Relaxed structures from a DFT study of Nb on Si's site at the Si core of the 30° Shockley partial in SiC (F-43m)

They can include metastable forms and reference structures, such as a clean host or a free molecule. Learned potentials proposed many of the starting structures, and made any amorphous part.

The defect in the dipole's cell (C288NbSi287, net moment 1 μB), relaxed in r2SCAN:
576
Lattice="16.4965 -15.1155 0.7512 15.6266 15.1155 -0.6638 0 0 12.3218" pbc="T T T"
C 9.612 7.221 -0.265
Si 20.337 5.352 -0.172
C 20.32 7.229 -0.175
Si 11.408 7.849 -0.183
Si 22.09 7.862 -0.231
C 11.431 9.744 -0.158
Si 13.271 2.823 -0.092
C 13.223 4.709 -0.141
C 18.57 4.716 -0.128
Si 15.003 5.337 -0.122
C 14.988 7.223 -0.131
Si 16.767 7.851 -0.129
C 16.774 9.737 -0.102
Si 13.227 10.369 -0.101
Si 18.55 10.363 -0.123
C 18.572 12.248 -0.07
Si 11.666 0.298 0.04
C 13.281 12.261 -0.029
Si 15.077 12.898 -0.015
C 9.973 -0.364 0.115
Si 9.986 -2.253 0.229
Si 20.588 -2.188 0.182
C 22.528 -5.329 0.319
Si 8.252 -4.815 0.365
Si 24.353 -4.732 0.432
C 8.272 -2.995 0.36
C 6.462 -5.391 0.452
C 24.473 -2.858 0.513
Si 4.708 -2.233 0.548
Si 26.22 -2.198 0.712
C 4.736 -0.337 0.659
Si 3.05 0.32 0.745
C 31.688 -0.321 0.845
Si 29.934 0.317 0.899
C 3.237 2.211 0.914
C 26.323 -0.297 0.963
Si 5.059 2.82 0.975
Si 26.525 2.892 1.131
C 5.098 4.713 1.06
C 24.753 2.339 1.242
C 26.544 4.764 1.165
Si 6.904 5.316 1.192
C 7.368 -0.502 1.259
C 8.785 2.144 1.318
C 10.526 4.697 1.332
Si 22.992 5.39 1.281
C 22.982 7.256 1.292
Si 8.719 7.849 1.26
C 23.104 -0.337 1.446
Si 10.565 2.806 1.385
Si 21.263 2.855 1.395
C 15.902 4.711 1.425
C 21.231 4.735 1.361
Si 12.315 5.331 1.383
Si 17.675 5.341 1.413
C 12.307 7.222 1.37
C 17.657 7.224 1.406
Si 14.095 7.85 1.408
Si 19.431 7.853 1.377
C 14.111 9.74 1.437
C 19.431 9.732 1.398
Si 15.896 10.369 1.45
Si 19.588 0.324 1.546
C 14.178 2.194 1.471
C 19.51 2.209 1.459
Si 15.948 2.826 1.47
C 15.941 12.26 1.513
Si 17.725 12.896 1.498
C 12.521 -0.327 1.619
C 17.835 -0.316 1.582
Si 9 0.268 1.571
Si 14.275 0.309 1.581
Si 24.737 0.517 1.576
C 14.403 -12.903 1.692
Si 16.186 -12.272 1.672
C 16.231 -10.382 1.731
Si 18.018 -9.754 1.743
Si 16.214 -4.719 1.74
C 16.158 -2.834 1.693
Si 12.605 -2.211 1.706
Si 17.922 -2.202 1.691
Si 12.689 -9.738 1.778
C 12.688 -7.857 1.796
C 18.031 -7.863 1.765
Si 14.462 -7.232 1.765
Si 19.82 -7.238 1.801
C 14.441 -5.348 1.753
C 19.81 -5.346 1.781
Si 10.885 -4.735 1.816
Si 21.6 -4.715 1.829
C 10.851 -2.854 1.78
C 21.564 -2.826 1.758
Si 7.358 -2.303 1.84
Si 23.362 -2.188 1.832
C 23.418 -7.89 1.923
Si 9.134 -7.247 1.894
C 9.122 -5.38 1.908
C 25.243 -5.372 2.001
Si 5.576 -4.762 2.007
C 5.59 -2.891 2.037
Si 27.044 -4.741 2.132
Si 5.798 0.274 2.115
C 27.116 -2.846 2.23
Si 28.912 -2.221 2.282
C 2.193 -0.325 2.278
Si 0.446 0.316 2.329
C 29.04 -0.324 2.421
Si 27.307 0.322 2.508
C 5.989 2.153 2.506
C 27.38 2.224 2.643
Si 25.66 5.384 2.728
Si 7.816 2.743 2.782
Si 23.89 2.943 2.812
C 7.814 4.661 2.769
C 23.875 4.796 2.807
Si 9.61 5.311 2.849
C 9.616 7.212 2.823
Si 22.093 7.869 2.849
C 22.164 2.217 2.924
C 13.219 4.704 2.94
Si 20.339 5.354 2.908
C 14.989 7.223 2.95
C 20.321 7.233 2.905
Si 11.41 7.845 2.902
C 11.433 9.741 2.93
Si 22.224 0.321 3.018
C 11.481 2.181 2.967
C 16.851 2.199 3.021
Si 13.264 2.817 2.991
Si 18.613 2.834 2.993
C 18.571 4.718 2.951
Si 15.001 5.335 2.959
Si 16.769 7.852 2.952
C 16.78 9.741 2.978
Si 13.226 10.368 2.984
Si 18.56 10.369 2.957
C 18.604 12.26 3.008
C 15.185 -0.32 3.127
C 20.484 -0.312 3.106
Si 11.582 0.3 3.133
Si 16.937 0.314 3.107
C 13.28 12.26 3.061
Si 15.07 12.897 3.071
C 17.061 -12.903 3.201
Si 18.857 -12.274 3.213
C 13.504 -2.841 3.246
C 18.85 -2.831 3.248
Si 15.262 -2.206 3.218
C 9.788 -0.344 3.216
Si 13.531 -12.266 3.251
C 13.567 -10.376 3.302
C 18.906 -10.383 3.284
Si 20.702 -9.762 3.34
Si 15.346 -9.749 3.28
C 15.353 -7.861 3.301
Si 11.8 -7.236 3.348
Si 17.135 -7.234 3.302
C 11.783 -5.359 3.341
C 17.118 -5.346 3.288
Si 13.548 -4.724 3.294
Si 18.9 -4.719 3.304
Si 9.941 -2.22 3.313
Si 20.627 -2.196 3.26
C 10.03 -7.867 3.407
C 20.722 -7.865 3.356
Si 22.519 -7.241 3.434
C 22.526 -5.332 3.401
C 24.345 -2.762 3.45
C 6.454 -5.373 3.532
Si 8.216 -4.735 3.452
Si 24.328 -4.694 3.485
C 8.178 -2.818 3.452
Si 4.77 -2.242 3.623
C 4.949 -0.348 3.715
Si 26.197 -2.191 3.751
Si 3.149 0.304 3.808
C 31.661 -0.322 3.933
Si 24.773 0.522 3.946
C 26.422 -0.319 4.048
Si 29.914 0.318 3.991
C 3.262 2.199 3.988
Si 5.074 2.811 4.048
C 5.105 4.709 4.132
Si 26.537 2.9 4.217
C 26.549 4.769 4.247
C 24.78 2.338 4.33
Si 6.907 5.317 4.269
Si 8.713 7.865 4.331
C 8.75 2.125 4.418
C 10.52 4.685 4.416
C 21.231 4.729 4.435
Si 22.99 5.391 4.365
C 22.98 7.257 4.371
C 14.179 2.194 4.549
C 19.508 2.206 4.535
Si 10.552 2.791 4.474
Si 15.948 2.826 4.548
Si 21.264 2.845 4.469
C 15.902 4.711 4.505
Si 12.312 5.324 4.466
Si 17.674 5.341 4.492
C 12.308 7.216 4.452
C 17.657 7.224 4.486
Si 14.096 7.847 4.489
Si 19.43 7.853 4.457
C 14.114 9.737 4.517
C 19.428 9.731 4.482
Si 15.899 10.368 4.529
C 23.193 -0.278 4.579
Si 14.278 0.309 4.643
Si 19.584 0.321 4.629
C 15.947 12.259 4.588
Si 17.729 12.897 4.57
C 12.528 -0.329 4.666
C 17.832 -0.317 4.662
C 14.397 -12.902 4.774
Si 16.182 -12.269 4.753
C 16.229 -10.379 4.812
Si 18.016 -9.75 4.824
C 18.032 -7.86 4.846
Si 14.464 -7.23 4.847
C 14.443 -5.347 4.835
Si 16.217 -4.719 4.82
C 10.851 -2.859 4.835
C 16.166 -2.833 4.77
C 21.573 -2.809 4.842
Si 12.603 -2.214 4.773
Si 17.935 -2.202 4.764
Si 8.927 0.26 4.823
Si 12.693 -9.734 4.859
C 12.69 -7.855 4.879
Si 19.821 -7.234 4.883
C 19.815 -5.34 4.863
Si 10.886 -4.738 4.882
Si 21.606 -4.705 4.911
Si 23.364 -2.143 4.89
C 23.419 -7.887 5.002
Si 9.134 -7.25 4.955
C 9.123 -5.384 4.953
C 25.226 -5.336 5.062
Si 5.573 -4.767 5.099
C 5.578 -2.9 5.15
Si 7.336 -2.296 5.102
Si 27.032 -4.733 5.21
C 27.071 -2.838 5.299
C 2.206 -0.322 5.323
Si 28.889 -2.212 5.36
Si 0.454 0.316 5.385
Si 5.721 0.291 5.368
C 29.01 -0.316 5.521
Si 27.254 0.336 5.604
C 5.956 2.178 5.604
C 7.34 -0.49 5.682
C 27.378 2.23 5.728
Si 25.655 5.389 5.807
Si 7.797 2.758 5.873
Si 23.893 2.909 5.881
C 7.809 4.671 5.851
C 23.878 4.78 5.882
Si 9.607 5.316 5.926
C 9.613 7.221 5.895
Si 22.09 7.862 5.928
C 11.499 2.182 6.046
C 22.156 2.231 6.001
C 13.224 4.708 6.021
C 18.569 4.716 6.03
Si 15.003 5.336 6.039
Si 20.336 5.353 5.983
C 14.989 7.222 6.031
C 20.319 7.23 5.982
Si 11.409 7.848 5.978
Si 16.768 7.851 6.033
C 11.432 9.743 6.002
Si 18.551 10.363 6.038
Si 22.25 0.349 6.083
C 16.848 2.198 6.1
Si 13.271 2.823 6.07
Si 18.611 2.833 6.07
C 16.775 9.736 6.059
Si 13.227 10.368 6.059
C 18.574 12.248 6.091
C 13.282 12.26 6.129
Si 15.077 12.898 6.145
C 15.168 -0.32 6.207
C 20.496 -0.301 6.17
Si 11.665 0.298 6.202
Si 16.928 0.313 6.184
C 17.065 -12.903 6.276
Si 13.529 -12.266 6.335
Si 18.861 -12.274 6.288
C 13.494 -2.837 6.325
C 18.851 -2.828 6.325
Si 15.256 -2.205 6.294
Si 20.626 -2.185 6.333
C 9.973 -0.364 6.276
C 13.567 -10.376 6.384
C 18.907 -10.383 6.359
Si 20.704 -9.766 6.416
Si 15.346 -9.749 6.362
C 15.355 -7.861 6.382
C 20.723 -7.867 6.436
Si 11.796 -7.231 6.429
Si 17.136 -7.233 6.383
C 11.774 -5.351 6.421
C 17.12 -5.346 6.368
Si 13.544 -4.721 6.374
Si 18.901 -4.716 6.384
Si 9.986 -2.253 6.39
C 10.021 -7.853 6.488
Si 22.518 -7.241 6.514
C 22.522 -5.331 6.483
Si 8.251 -4.815 6.526
C 8.272 -2.995 6.521
C 24.323 -2.757 6.507
C 6.462 -5.39 6.612
Si 24.319 -4.684 6.562
Si 4.709 -2.233 6.709
Si 26.156 -2.176 6.828
C 4.737 -0.336 6.82
Si 3.051 0.32 6.906
C 31.687 -0.321 7.007
C 26.309 -0.286 7.116
Si 29.932 0.318 7.059
C 3.238 2.211 7.075
Si 5.059 2.821 7.136
C 5.099 4.714 7.22
Si 26.524 2.897 7.292
C 26.544 4.768 7.326
C 7.368 -0.502 7.42
C 24.751 2.353 7.404
Si 6.905 5.319 7.353
Si 22.991 5.394 7.438
Si 8.714 7.865 7.407
C 8.785 2.144 7.479
Si 10.566 2.807 7.546
Si 21.259 2.866 7.538
C 10.527 4.698 7.492
C 21.229 4.743 7.512
Si 12.315 5.331 7.545
C 12.308 7.222 7.531
C 22.982 7.26 7.451
Si 19.432 7.853 7.536
C 23.082 -0.296 7.631
C 14.178 2.194 7.633
C 19.507 2.211 7.612
Si 15.948 2.825 7.63
C 15.903 4.71 7.586
Si 17.676 5.341 7.573
C 17.658 7.224 7.567
Si 14.095 7.85 7.569
C 14.111 9.74 7.598
C 19.432 9.732 7.559
Si 15.897 10.369 7.61
C 17.832 -0.316 7.734
Si 9 0.268 7.732
Si 14.276 0.309 7.741
Si 19.585 0.326 7.696
Si 24.728 0.532 7.732
C 15.941 12.26 7.672
Si 17.725 12.895 7.659
Si 16.187 -12.271 7.832
C 16.159 -2.834 7.843
Si 17.924 -2.201 7.836
C 12.522 -0.326 7.779
C 14.403 -12.902 7.852
C 16.231 -10.381 7.892
Si 18.018 -9.754 7.904
Si 12.69 -9.736 7.938
C 18.031 -7.863 7.927
Si 14.463 -7.231 7.926
C 14.442 -5.348 7.913
C 19.809 -5.343 7.944
Si 16.215 -4.719 7.898
C 10.852 -2.853 7.941
C 21.55 -2.817 7.92
Si 12.605 -2.211 7.866
Si 23.325 -2.148 7.95
C 12.689 -7.856 7.957
Si 19.819 -7.236 7.963
Si 10.885 -4.734 7.976
Si 21.596 -4.708 7.991
Si 7.359 -2.303 8.002
C 23.418 -7.886 8.083
Si 9.134 -7.246 8.054
C 9.123 -5.378 8.068
C 25.23 -5.343 8.133
Si 5.576 -4.762 8.168
C 5.591 -2.891 8.198
Si 27.034 -4.732 8.281
Si 5.799 0.274 8.276
C 27.091 -2.837 8.353
Si 28.9 -2.218 8.427
C 2.192 -0.325 8.439
Si 0.446 0.316 8.489
C 29.033 -0.322 8.579
Si 27.299 0.326 8.664
C 5.989 2.154 8.666
C 27.379 2.227 8.802
Si 7.817 2.744 8.942
C 7.814 4.663 8.929
Si 25.661 5.39 8.888
Si 23.884 2.961 8.969
C 23.874 4.81 8.967
Si 9.609 5.316 9.005
C 9.613 7.222 8.974
Si 22.093 7.87 9.009
Si 22.19 0.383 9.147
C 11.482 2.182 9.128
C 22.145 2.263 9.069
C 13.22 4.705 9.101
C 18.572 4.718 9.111
Si 15.002 5.335 9.12
Si 20.339 5.356 9.066
C 14.989 7.223 9.111
C 20.322 7.234 9.065
Si 11.407 7.851 9.058
Si 16.77 7.852 9.113
C 11.428 9.748 9.082
C 16.78 9.74 9.139
Si 13.223 10.37 9.14
Si 18.56 10.368 9.118
C 16.852 2.199 9.181
Si 13.265 2.818 9.152
Si 18.614 2.835 9.151
C 13.272 12.263 9.212
C 18.604 12.259 9.169
Si 15.066 12.898 9.227
C 15.186 -0.321 9.286
C 20.468 -0.301 9.259
Si 11.583 0.301 9.294
Si 16.938 0.313 9.265
C 17.061 -12.903 9.362
Si 13.53 -12.265 9.411
Si 18.857 -12.274 9.374
C 18.905 -10.383 9.445
Si 15.346 -9.749 9.441
C 17.114 -5.347 9.448
C 13.505 -2.841 9.405
C 18.821 -2.829 9.395
Si 15.264 -2.206 9.375
Si 20.59 -2.193 9.403
C 9.789 -0.344 9.377
C 13.567 -10.375 9.463
Si 20.702 -9.762 9.501
C 15.352 -7.861 9.462
C 20.721 -7.865 9.518
Si 11.801 -7.234 9.509
Si 17.133 -7.235 9.463
C 11.783 -5.357 9.501
Si 13.549 -4.723 9.454
Si 18.893 -4.717 9.464
C 24.387 -2.77 9.521
Si 9.942 -2.22 9.474
C 10.031 -7.863 9.568
Si 22.517 -7.239 9.594
C 22.52 -5.327 9.559
Si 8.217 -4.735 9.613
Si 24.319 -4.683 9.632
C 8.179 -2.817 9.613
C 6.455 -5.372 9.693
Si 4.77 -2.242 9.784
Si 26.213 -2.181 9.896
C 4.949 -0.349 9.876
Si 3.149 0.304 9.968
C 31.659 -0.322 10.092
Si 29.911 0.318 10.149
Si 24.775 0.557 10.082
C 3.262 2.199 10.149
C 26.413 -0.309 10.212
Si 5.074 2.81 10.209
C 5.105 4.709 10.293
Si 26.541 2.91 10.377
C 26.552 4.776 10.408
Si 6.907 5.317 10.429
C 24.783 2.362 10.486
Si 22.991 5.396 10.528
C 22.981 7.26 10.533
Si 8.714 7.866 10.487
C 8.751 2.125 10.578
Si 10.552 2.793 10.633
Si 21.259 2.86 10.63
C 10.519 4.689 10.575
C 21.23 4.739 10.6
Si 12.311 5.327 10.625
C 12.305 7.219 10.61
C 17.657 7.223 10.648
Si 14.094 7.849 10.648
Si 19.431 7.851 10.619
C 19.429 9.73 10.644
C 23.14 -0.117 10.678
C 14.181 2.194 10.71
C 19.507 2.21 10.698
Si 15.95 2.825 10.71
C 15.903 4.71 10.666
Si 17.676 5.34 10.654
C 14.111 9.739 10.676
Si 15.897 10.369 10.689
C 15.942 12.259 10.747
Si 17.727 12.896 10.73
C 12.529 -0.329 10.827
C 17.828 -0.316 10.824
Si 14.28 0.308 10.804
Si 19.577 0.325 10.788
C 14.395 -12.902 10.934
Si 16.181 -12.27 10.913
C 16.16 -2.835 10.931
Si 12.606 -2.213 10.934
Si 17.924 -2.202 10.924
C 16.227 -10.381 10.972
Si 18.014 -9.753 10.985
Si 12.695 -9.731 11.02
C 12.691 -7.853 11.04
C 18.027 -7.865 11.007
Si 14.464 -7.23 11.008
Si 19.815 -7.24 11.045
C 19.8 -5.353 11.026
C 14.442 -5.347 10.996
Si 10.887 -4.738 11.043
Si 16.214 -4.719 10.982
C 10.853 -2.858 10.996
C 21.423 -2.835 10.982
Si 8.928 0.261 10.984
Si 9.135 -7.248 11.116
C 9.124 -5.382 11.114
Si 21.587 -4.709 11.062
C 23.419 -7.887 11.161
C 25.229 -5.339 11.216
Nb 23.38 -2.096 11.19
Si 5.573 -4.767 11.261
C 5.577 -2.901 11.311
Si 7.336 -2.296 11.263
Si 27.034 -4.73 11.367
C 27.084 -2.835 11.456
Si 28.894 -2.211 11.518
C 2.205 -0.323 11.483
Si 0.453 0.316 11.545
Si 5.721 0.291 11.529
C 29.011 -0.316 11.681
C 7.34 -0.49 11.843
Si 27.255 0.334 11.768
C 5.956 2.178 11.765
C 27.377 2.229 11.888
Si 7.797 2.758 12.033
Si 23.895 2.911 12.044
C 7.808 4.67 12.011
C 23.879 4.782 12.046
Si 25.656 5.39 11.969
Si 9.607 5.317 12.086
Si 22.228 0.375 12.25
C 11.499 2.183 12.206
C 22.15 2.249 12.172
Si 18.613 2.833 12.236
C 20.486 -0.297 12.337
Si 16.929 0.312 12.35
C 16.85 2.198 12.263
C 17.064 -12.904 12.436
Si 18.861 -12.275 12.449
C 15.169 -0.32 12.37
Si 13.528 -12.267 12.496
C 13.567 -10.377 12.545
C 18.907 -10.384 12.52
Si 15.346 -9.75 12.523
C 15.353 -7.862 12.544
Si 17.133 -7.235 12.544
C 17.114 -5.348 12.53
Si 13.543 -4.721 12.536
Si 18.894 -4.719 12.548
C 13.495 -2.837 12.488
C 18.821 -2.83 12.501
Si 15.257 -2.205 12.459
Si 20.704 -9.767 12.577
C 10.022 -7.852 12.649
C 20.723 -7.869 12.596
Si 11.796 -7.231 12.59
C 11.774 -5.351 12.583
Si 22.518 -7.242 12.673
